DFT results

compound  system  theory  remark  result
freestanding Ga2O3 membrane with (010) faces and 10 cation layers, taken from the β polymorph (C2/m)  indexed with a = 12.2 Å, b = 3.0 Å, c = 5.8 Å, coverage of 7 H2O per 69 Å² on each surface  LDA on r2SCAN+rVV10 geometries  not checked against measurements; some molecules are loosely bound and turn easily; sensitive to the arrangement of H  magnitude of the vacuum-level offset between the two faces 0.00 eV
(10-10)-cut slab of B4 (wurtzite, P63mc) AlN with 6 cationic layers and vacuum on both sides  2 by 1 cell, each surface having taken up 2 HCl for every 31 Å²  LDA on r2SCAN+rVV10 geometries  not checked against measurements; sensitive to the arrangement of H  magnitude of the vacuum-level offset between the two faces 0.00 eV
a free-standing (100) film of 6 cation layers cut from polar orthorhombic (Pca21) ZrO2  polar axis c, with 3 H2O taken up on each face per 26 Å² cell  r2SCAN+rVV10  not checked against measurements; some molecules are loosely bound and turn easily; sensitive to the arrangement of H  magnitude of the vacuum-level offset between the two faces 0.04 eV; change in ionization potential relative to the bare film (from the bulk VBM, averaged over both surfaces) -1.23 eV
free-standing (001) slab of monoclinic (P21/c) Hf0.5Zr0.5O2 with 6 cation layers  alternating planes of hafnium and zirconium, uptake of 1 NH3 per 27 Å² cell on each face  r2SCAN on r2SCAN+rVV10 geometries  not checked against measurements; sensitive to the arrangement of H  magnitude of the vacuum-level offset between the two faces 0.15 eV
(10-10)-cut slab of B4 (wurtzite, P63mc) ZnO with 6 cationic layers and vacuum on both sides  2 by 1 cell, each surface having taken up 2 HF for every 34 Å²  PBEsol on r2SCAN+rVV10 geometries  not checked against measurements; sensitive to the arrangement of H  magnitude of the vacuum-level offset between the two faces 0.01 eV
freestanding (001)-oriented brookite (Pbca) TiO2 film 6 cation layers thick  indexed with a = 9.2 Å, b = 5.4 Å, c = 5.1 Å, coverage of 3 H2O per 50 Å² on each surface  LDA on r2SCAN+rVV10 geometries  not checked against measurements; sensitive to the arrangement of H  magnitude of the vacuum-level offset between the two faces 0.00 eV
a free-standing (110) film of 6 cation layers cut from tetragonal (P42/nmc) HfO2  indexed on a 3.6 × 3.6 × 5.2 Å cell, with 2 HF taken up on each face per 26 Å² cell  LDA on r2SCAN+rVV10 geometries  not checked against measurements; it may have no barrier to the lower form; sensitive to the arrangement of H; only metastable  magnitude of the vacuum-level offset between the two faces 0.00 eV
substrate-free alpha-Al2O3 film (R-3c corundum) with (0001) orientation and 8 layers of cations  indexed with a = 4.8 Å, b = 4.8 Å, c = 13.0 Å, coverage of 3 H2O per 20 Å² on each surface  r2SCAN on r2SCAN+rVV10 geometries  not checked against measurements; sensitive to the arrangement of H  magnitude of the vacuum-level offset between the two faces 0.01 eV
6-cation-layer rutile (P42/mnm) SnO2(100) slab in vacuum  2 by 1 cell, each surface having taken up 2 NH3 for every 30 Å²  r2SCAN on r2SCAN+rVV10 geometries  not checked against measurements; sensitive to the arrangement of H  magnitude of the vacuum-level offset between the two faces 0.00 eV
(11-20)-cut slab of B4 (wurtzite, P63mc) GaN with 10 cationic layers and vacuum on both sides  surface loading of 1 H2O for every 29 Å² of each face  r2SCAN on r2SCAN+rVV10 geometries  not checked against measurements; sensitive to the arrangement of H  magnitude of the vacuum-level offset between the two faces 0.00 eV
6-cation-layer CeO2(100) slab (fluorite, Fm-3m) in vacuum  surface loading of 4 H2O for every 29 Å² of each face  HSE06 on r2SCAN+rVV10 geometries  not checked against measurements; some molecules are loosely bound and turn easily; sensitive to the arrangement of H  magnitude of the vacuum-level offset between the two faces 0.00 eV; change in ionization potential relative to the bare film (from the bulk VBM, averaged over both surfaces) -0.22 eV